DFT results

Task: estimate the PBEsol result for Se incorporated on the N sublattice (Se_N) in delta′-niobium mononitride (substituted fraction x = 1/18).
Answer: substitution energy 5.64 eV

Task: estimate the r²SCAN result for Cu incorporated on the Mg sublattice (Cu_Mg) (11-fold site) in Mg3Pt2Sn2 intermetallic (P6_3/mmc, #194) (substituted fraction x = 1/18).
Answer: substitution energy 0.53 eV

Q: What does r²SCAN give for C incorporated on the N sublattice (C_N) in As2 Ga4 N1 Sb1 (I-4, #82) (substituted fraction x = 1/4)?
A: The substitution energy is 1.68 eV.

Task: estimate the PBEsol result for Al incorporated on the Ga sublattice (Al_Ga) in FeCo2Ga intermetallic (Fm-3m, #225) (substituted fraction x = 1/8).
Answer: substitution energy -0.44 eV

Q: What does MACE-MPA-0 (machine-learned potential) give for Se incorporated on the P sublattice (Se_P) in Mg1 P4 Si2 Zn1 (I-4, #82) (substituted fraction x = 1/16)?
A: The substitution energy is -0.03 eV.

Q: What does PBEsol give for Hf incorporated on the Ir sublattice (Hf_Ir) in A15 Mo3Ir (substituted fraction x = 1/8)?
A: The substitution energy is 0.65 eV.

Task: estimate the r2SCAN-L result for Hf substituting for Zr in ZrPdAs (P31m) (1 in 9).
Answer: substitution energy 0.43 eV

Task: estimate the r2SCAN+D3(BJ)-ATM result for H incorporated on the O sublattice (H_O) (site 5 of 8) in barium hafnium oxide BaHf2O5 (C2/m, #12) (substituted fraction x = 1/30) (remark: doubtful: it includes the strain energy of another functional's geometry).
Answer: substitution energy 5.79 eV

Task: estimate the PBEsol result for Ca substituting for Mg (site 2 of 2) in Mg4ScSe5 (I4/mmm) (1 in 20).
Answer: substitution energy -1.51 eV

Task: estimate the AM05 result for Sb incorporated on the Te sublattice (Sb_Te) in magnesium ditelluride (MgTe2) (Pnnm, #58) (substituted fraction x = 1/32) (remark: doubtful: it includes the strain energy of another functional's geometry).
Answer: substitution energy 1.12 eV

Task: estimate the AM05 result for V substituting for Ti in B11 TiAg (P4/nmm) (1 in 16) (remark: doubtful: it includes the strain energy of another functional's geometry).
Answer: substitution energy 0.69 eV

Q: What does r2SCAN+SOC give for Te incorporated on the P sublattice (Te_P) in B2 N1 P1 (Pmc2_1, #26) (substituted fraction x = 1/16) (remark: doubtful: the cell isn't fully relaxed)?
A: The substitution energy is 5.98 eV.